r2SCAN meta-GGA run on Pd3CuSb8 (space group R-3) finished: plasma frequency = 3.24 eV, rms Fermi velocity = 5.11 ×10⁵ m/s, resistivity times mean free path = 25.4 ×10⁻¹⁶ Ω m², lowest plasma frequency = 3.19 eV, highest plasma frequency = 3.36 eV, resistivity times mean free path along best axis = 24.8 ×10⁻¹⁶ Ω m²